Computed values

r2SCAN meta-GGA predicts that N at the coincidence interface of Cu(111) with N-terminated TiN(111) (most stable interstitial site, one solute atom per 0.66 nm², matched at 4:3 surface cells, rotated by 30°, TiN strained by -2.4% and -2.4%) (remark: not checked against measurements; an idealized interface, with no sites tried inside the TiN) has an impurity segregation energy, bulk Cu interstitial site as zero (negative = exothermic segregation) of -0.04 eV.
r2SCAN meta-GGA gives O-segregated Cu(111)/Ti(0001) coincidence interface (most strongly binding interstitial site, one solute atom every 0.66 nm², supercell of 4:3 surface cells, 30° in-plane rotation, -0.6% and -0.6% strain on the Ti side) (remark: not checked against measurements; an idealized interface, with no sites tried inside the Ti) an impurity segregation energy, bulk Cu interstitial site as zero (negative = exothermic segregation) of -4.62 eV.
r2SCAN meta-GGA predicts that H at the Σ17 (410)[001] symmetric tilt grain boundary in fcc Cu (one solute atom per 0.79 nm²) (remark: this method missed its lab check) has a lowest segregation energy, referenced to an interstitial site in bulk Cu (negative values favour segregation) of -0.27 eV.
r2SCAN meta-GGA predicts that C at the coincidence interface of Cu(111) with C-terminated 3C-SiC(-1-1-1) (minimum-energy interstitial site, 1 solute atom/0.72 nm², supercell matching 13:9 surface cells, rotation θ = 13.9°, ε(SiC) = -1.4%, -1.4%) (remark: not checked against measurements; an idealized interface, with no sites tried inside the SiC) has an impurity segregation energy, bulk Cu interstitial site as zero (negative = exothermic segregation) of -0.14 eV.